DFT results

At the r2SCAN on HSE06 geometries level, the Au$_{Zr}$ defect in m-ZrO$_2$ (charge 0, spin 1/2, about C1 symmetry, nucleus: Zr with 7 O at 2.06 to 2.25 Å, 4.77 Å from the atom with the most spin) (remark: this charge is never the stable one; the isotropic part is numerically unsure by about 3 MHz; the isotropic part lacks core polarization; in a test radical the isotropic part was over 25% off the all-electron value) shows a ⁹¹Zr isotropic hyperfine coupling constant of -3.05 MHz.